Computed values

crystal & symmetry & theory & bulk modulus [GPa] & expt. \\
\hline
AlCuNi & P3m1, trigonal & MACE-MPA-0 (machine-learned potential) & 131 & - \\
Ga3Al3P2As4 & Cm, monoclinic & PET-OMat-S (machine-learned potential) & 68 & - \\
W (wolfram) & Im-3m, cubic & r2SCAN & 320 & bulk modulus 323.2 GPa (298 K, isothermal) \\
high cristobalite (silicon(IV) oxide) & - & MACE-MPA-0+D3(BJ) (machine-learned potential) & 148 & SiO2 (amorphous): bulk modulus 36.5 GPa (isothermal) \\